DFT results

HfAg (space group P4/nmm); optB86b-vdW; ΔHf -0.14 eV atom⁻¹
BaMnSe3 (space group C2/c, no. 15); r2SCAN+rVV10; ΔHf -1.36 eV atom⁻¹
VFeP (space group Pnma, no. 62); r²SCAN; ΔHf -0.71 eV atom⁻¹
Na4CrO5 (space group I4, no. 79); r2SCAN+U; ΔHf -1.79 eV atom⁻¹
cubic perovskite strontium chromite (space group Pm-3m, no. 221); r²SCAN; ΔHf -2.68 eV atom⁻¹
Mn5Ga3 (space group Cmmm, no. 65); r²SCAN; ΔHf -0.18 eV atom⁻¹
Ba2Sr(AsO4)2 (space group R-3m); r²SCAN; ΔHf -2.51 eV atom⁻¹
Ag3PSe4 (space group Pmn21); r²SCAN; ΔHf -0.16 eV atom⁻¹